Simulation summary

We ran a mean-field microkinetic model on rev-vdW-DF2 (worse than guessing on published processes) on thermal atomic layer deposition of RuAl from Ru3(CO)12 followed by AlH(CH3)2 on the Al-terminated RuAl(100) surface (doses: 10 Pa for 2 s then 100 Pa for 10 s, with 5 s purges) (remark: this model missed its lab check; growth from the precursor alone may be false; the model has no sink for the precursor's carbon, so any that stays limits growth; some by-products' volatility is assumed; unlimited, CVD-like growth from an endless supply of gas, off the film's composition, with solid C favoured; the co-reactant alone keeps depositing its own metal) and found that its net Al atom uptake per ALD cycle at 400 °C is 1800 atoms/nm² and its net Ru atom uptake per ALD cycle at 400 °C is 0.16 atoms/nm².